AgZn4Al2 (space group C2/m, no. 12) / HSE06 (remark: doubtful) / density of electronic states g(E) within roughly 0.2 eV on either side of the Fermi level: 0.302 states/eV per atom
Ti3Mo2Cu (space group P4/mmm, no. 123) / r2SCAN / density of electronic states g(E) within roughly 0.2 eV on either side of the Fermi level: 1.071 states/eV per atom
IrRh (space group P-6m2, no. 187) / mBEEF / density of electronic states g(E) within roughly 0.2 eV on either side of the Fermi level: 1.303 states/eV per atom / mean magnitude of the group velocity on the Fermi surface: 4.548 10⁵ m/s / directionally averaged bare plasma frequency: 8.468 eV / basal-plane Drude plasma energy ħω_p: 8.111 eV / ħω_p,c: 9.140 eV / mean ρ0 × λ over crystal directions: 4.009 10⁻¹⁶ Ω m²
ScZn2 (space group P6/mmm) / LDA / density of electronic states g(E) within roughly 0.2 eV on either side of the Fermi level: 0.704 states/eV per atom / mean magnitude of the group velocity on the Fermi surface: 4.618 10⁵ m/s